Q: What does r²SCAN give for wurtzite Si₀.₅Ge₀.₅?
A: The relative energy vs. the P21 polymorph is 17.02 meV atom⁻¹.

Q: What does PBE give for ordered Hf₀.₅Zr₀.₅O₂ (space group I4₁/a)?
A: The relative energy vs. the P21 polymorph is 45.91 meV atom⁻¹.

Task: estimate the BKS (force field) result for SiO₂ (space group I4₁/amd).
Answer: relative energy vs. the P21 polymorph -158.2 meV atom⁻¹

Task: estimate the PET-MAD-S 1.6 (machine-learned potential) result for KNbCl₆ (space group I4̄m2) (remark: doubtful: it includes the strain energy of another functional's geometry).
Answer: relative energy vs. the P21 polymorph 8.05 meV atom⁻¹